[r2SCAN] orthorhombic HfZr2N3(0 1 0) slab [#71], film thickness 9.1 Å: work function φ = 1.9 eV
[revPBE] trigonal Ta2NbC3(10-10) slab [#164], film thickness 8.2 Å: work function φ = 3.8 eV